Simulation summary

crystal, system, method, remark, result
"bare α-quartz SiO2(0001), closed by siloxane bridges", "one impact of a neutral 25 eV Ne atom, incident along the normal, aimed at a point 0.1 Å from the highest Si atom, on a line that passes 1.57 Å from O at the top and 1.51 Å from O 0.1 Å below the top, slab at 0 K, depths below the host's highest atom, negative above it", r2SCAN molecular dynamics, "one trajectory, not a mean", instantaneous projectile kinetic energy (t = 0.8 fs) 25.01 eV; instantaneous projectile kinetic energy (t = 5 fs) 24.85 eV; instantaneous projectile kinetic energy (t = 9.3 fs) 23.34 eV; instantaneous projectile kinetic energy (t = 14.5 fs) 12.48 eV; instantaneous projectile kinetic energy (t = 17.5 fs) 1.91 eV; instantaneous projectile kinetic energy (t = 27 fs) 4.34 eV
"(100) surface of silicon, initially bare with p(2×2) buckled dimers, after addition of 10.2 chlorine atoms per square nanometer", "one impact of a neutral 25 eV Kr atom, vertical incidence, aimed 0.1 Å from the highest Si, line passing 1.85 Å from an Cl at z = +1.0 Å and 0.10 Å from an Si at z = 0 (z up from the top), slab 0 K, depth below the host's top atom, negative above", r2SCAN molecular dynamics, "one trajectory, not a mean", instantaneous projectile kinetic energy (t = 1.3 fs) 25.02 eV; instantaneous projectile kinetic energy (t = 9.8 fs) 24.91 eV; instantaneous projectile kinetic energy (t = 18.5 fs) 24.04 eV; instantaneous projectile kinetic energy (t = 27.4 fs) 20.33 eV; instantaneous projectile kinetic energy (t = 37.8 fs) 11.11 eV; instantaneous projectile kinetic energy (t = 43.2 fs) 5.54 eV